Simulation summary

Ba12SrO6(O2)7 (I4/mmm)
functional: G0W0@r2SCAN
calculated band gap by G0W0: 3.58 eV

PbGaF7 (C2/m, no. 12)
functional: G0W0@r2SCAN
calculated band gap by G0W0: 4.82 eV

KMgAs (P4/nmm, no. 129)
functional: G0W0@r2SCAN
calculated band gap by G0W0: 2.52 eV

Sm(HCO2)3 (R3m)
functional: G0W0@r2SCAN
remark: 4f levels left out
calculated band gap by G0W0: 7.69 eV

BiGaHf2Ti4O16 (P-1)
functional: G0W0@r2SCAN
calculated band gap by G0W0: 3.70 eV

Mg5Zn7O12 (Pm)
functional: G0W0@r2SCAN
calculated band gap by G0W0: 4.42 eV

SiC (Pm-3n)
functional: G0W0@r2SCAN
calculated band gap by G0W0: 3.10 eV
measured: SiC (α, P63mc): band gap 3.03 eV (0 K, indirect)

RbNa2In(PO4)2 (P-3, no. 147)
functional: G0W0@r2SCAN
calculated band gap by G0W0: 7.28 eV

Sn3GeS8 (P-4, no. 81)
functional: G0W0@r2SCAN
calculated band gap by G0W0: 3.36 eV

Ba2Sr2O(O2)3 (P4/m, no. 83)
functional: G0W0@r2SCAN
calculated band gap by G0W0: 5.09 eV

KPb5ScO12 (C2/m, no. 12)
functional: G0W0@r2SCAN
calculated band gap by G0W0: 2.11 eV

KNa2BiO4 (P2/c, no. 13)
functional: G0W0@r2SCAN
calculated band gap by G0W0: 3.20 eV

BiVMoO7 (P21, no. 4)
functional: G0W0@r2SCAN
calculated band gap by G0W0: 2.72 eV

Ca2NdN2Cl (P-3m1, no. 164)
functional: G0W0@r2SCAN
remark: 4f levels left out
calculated band gap by G0W0: 2.48 eV

KNa3Ga4Te8 (Cc)
functional: G0W0@r2SCAN
calculated band gap by G0W0: 2.29 eV

Ge4Se7F2 (C2, no. 5)
functional: G0W0@r2SCAN
calculated band gap by G0W0: 2.69 eV